Simulation summary

(101) surface of α-cristobalite SiO₂ with 4.9 Q³ silanols/nm², band of the O-H stretch of hydrogen-bonded OH bonded to Si (mixed with the O-H stretch of weakly hydrogen-bonded OH bonded to Hf and Si; the lower in wavenumber of 2 such; one mode per cell) at the reacting site after the step O-HfCl3* + HCOOH → O-HfCl2(O2CH)* + HCl (earlier: HfCl4 binds at O-H and loses Cl as HCl), slab model with a cell area of 1.6 nm² by rev-vdW-DF2 (remark: not checked against measurements; the product may have lower forms) → absolute IR intensity A per cell (E-field perpendicular to the surface) 150 km/mol